PBEsol on HSE06 geometries predicts that a P–vacancy defect pair (P_{Si}–V_{C}) in 4H-CSi (#186) (4H polytype, charge 0, spin 1/2, on the quasi-cubic site of C and the quasi-cubic site of Si, about Cs symmetry, nucleus: Si with 3 C at 1.89 to 1.98 Å, 3.01 Å from the atom with the most spin, mean of 2 alike) (remark: the isotropic part lacks core polarization) has an isotropic part of the ²⁹Si hyperfine tensor of -53.7 MHz and a ²⁹Si anisotropic hyperfine parameter b (with A∥ = a + 2b) of -6.98 MHz.
PBEsol on HSE06 geometries predicts that a N–O defect pair (N_{Si}–O_{i}) in diamond cubic Si (charge 0, spin 1/2, about C1 symmetry, nucleus: Si with 4 Si at 2.35 to 2.36 Å, 5.81 Å from the atom with the most spin) (remark: the isotropic part lacks core polarization) has an isotropic part of the ²⁹Si hyperfine tensor of -17.9 MHz and a ²⁹Si anisotropic hyperfine parameter b (with A∥ = a + 2b) of -1.92 MHz.
r²SCAN on HSE06 geometries gives a Si interstitial in β-N4Si3 (charge -3, spin 1/2, about C3h symmetry, nucleus: Si with 3 Si at 2.34 Å, part of the defect and with the most spin) (remark: the isotropic part lacks core polarization) an isotropic part of the ²⁹Si hyperfine tensor of -72.2 MHz and a ²⁹Si anisotropic hyperfine parameter b (with A∥ = a + 2b) of -72.4 MHz.
DFT-HSE06 predicts that a N–vacancy defect pair (N_{O}–V_{O}) in zircon-type HfO4Si (charge 0, spin 1/2, about Cs symmetry, nucleus: Si with 1 N at 1.63 Å and 2 O at 1.64 Å, with the most spin) (remark: this charge is never the stable one; the isotropic part lacks core polarization) has an isotropic part of the ²⁹Si hyperfine tensor of -286 MHz and a ²⁹Si anisotropic hyperfine parameter b (with A∥ = a + 2b) of -36.4 MHz.
PBEsol on HSE06 geometries predicts that Be at the Si position in alpha-quartz O2Si (#154) (charge -1, spin 1/2, about C1 symmetry, nucleus: Si with 4 O at 1.61 to 1.62 Å, 1.61 Å from the atom with the most spin) (remark: the isotropic part lacks core polarization) has an isotropic part of the ²⁹Si hyperfine tensor of 17.2 MHz and a ²⁹Si anisotropic hyperfine parameter b (with A∥ = a + 2b) of 1.09 MHz.